DFT results

1. Ba2NiF6, slab model of the (0001) surface, slab thickness of about 9 Å, indexed in the ordered cell, Ba atoms nearest the surface replaced with Ca: rVV10 net moment 0.22 μB per atom
2. Y6MoO12 (R-3): r2SCAN0 theoretical widest gap near the Fermi level 4.622 eV, theoretical gap between filled and empty levels 4.622 eV
3. Ir3B2 (Fdd2): r2SCAN+SOC density of states within about 0.4 eV of the Fermi level 0.531 states/eV per atom
4. HfGe (Cmcm), (100) surface, 9.3 Å film: hybrid DFT (HSE06) (remark: doubtful) density of states within about 0.2 eV of the Fermi level 0.483 states/eV per atom
5. Li2MnBr4 (Cmmm), zinc at the lithium position, substituted fraction x = 1/8: DFT (r2SCAN) largest spin moment on one atom 4.598 μB
6. Rh5Ni (P4/mmm), (110) slab, 7.5 Å thick: HSE12 density of states within about 0.2 eV of the Fermi level 1.052 states/eV per atom
7. BaPbCu4O4 (I-4m2): DFT (PBEsol) (remark: doubtful: the cell and its end members may not have kept one structure) energy of mixing from BaCu2O2 and PbCu2O2 in the I41/amd structure -7.643 meV/atom
8. YIr2GaSi (P4/nmm), (100) slab, 8.1 Å thick: r2SCAN+SOC surface energy 1.80 J/m²
9. MgCd2S3 (Cm), neutral sulfur-site vacancy (site 1 of 6), 36-atom simulation cell, with respect to the elemental phases: PET-OMat-S (machine-learned potential) defect formation energy 3.55 eV
10. BaCd, slab model of the (110) surface, ~9 Å thick, outermost Ba replaced by Ca: DFT (PBEsol) work function 3.14 eV
11. RuPS (P21/c): DFT (LDA) theoretical smallest direct gap 1.152 eV
12. Cu2ZnAlTe4 (I-42m), chlorine at the tellurium position, substituted fraction x = 1/16: DFT (r2SCAN) substitution energy -0.93 eV
13. NbSnS2Se2 (P-3m1), Fe substituting for Sn, 1 in 4: r2SCAN+rVV10 (remark: doubtful) spin polarisation near the Fermi level -14.60 %
14. Mg5IrPt4 (P4/mmm), neutral magnesium antisite on the platinum site (next to 8 Mg and 6 Pt), 40-atom simulation cell, with respect to the elemental phases: mBEEF (remark: doubtful: it includes the strain energy of another functional's geometry) defect formation energy 1.49 eV
15. Hf2Fe3Sn (P63/mmc), (10-10) slab, 13.1 Å thick: hybrid DFT (HSE06) density of states within about 0.2 eV of the Fermi level 0.359 states/eV per atom, spin polarisation near the Fermi level -3.30 %, largest spin moment on one atom 3.225 μB
16. D024 TiPt3, copper at the titanium position (site 2 of 2), substituted fraction x = 1/8: DFT (r2SCAN) density of states within about 0.4 eV of the Fermi level 0.516 states/eV per atom
17. SrIrCoB2 (I-4m2): PET-OMat-S (machine-learned potential) elastic constant C44 33.86 GPa, Poisson's ratio (Hill average) 0.242, longitudinal speed of sound in a polycrystal 4.850 km/s, transverse speed of sound in a polycrystal 2.830 km/s, elastic Debye temperature 376.4 K
18. Ta4NbW3Ir2 (Amm2): DFT (PBEsol) (remark: doubtful: it relaxed to a cell whose proportions differ from the given one's by over 8%) energy of formation -0.25 eV per atom
19. SrSnF6 (R-3), neutral F vacancy, 32-atom cell: r2SCAN+rVV10 (remark: doubtful: differences from other cells or methods may come from unequal k-meshes, smearings or other settings) largest spin moment on one atom 0.155 μB
20. ordered Ga0.125Al0.875N (Amm2), neutral nitrogen-site vacancy (site 1 of 6), supercell size: 48 atoms: DFT (r2SCAN) mean outward shift of the defect site's first shell of neighbours -0.018 Å, largest shift of a host atom 0.189 Å
21. Ba2Cu2SO3 (Fmmm): PBEsol+DMFT largest lasting moment of a d shell in the paramagnet 0.011 μB, largest instantaneous moment of a d shell 0.406 μB, mass enhancement of the quasiparticles 1.002
22. ordered AlP0.5As0.5 (P1), neutral phosphorus-site vacancy (site 3 of 4), supercell size: 32 atoms: DD-RSH-CAM (remark: doubtful) net spin moment of the cell 0.250 μB, largest spin moment on one atom 0.049 μB
23. TiSn3S4Te4 (C2), niobium at the tin position (next to 2 S and 4 Te), substituted fraction x = 1/6: MACE-MPA-0 (machine-learned potential) substitution energy -1.33 eV
24. NiWO4 (P2/c): PBEsol+DMFT largest lasting moment of a d shell in the paramagnet 1.811 μB, largest instantaneous moment of a d shell 1.869 μB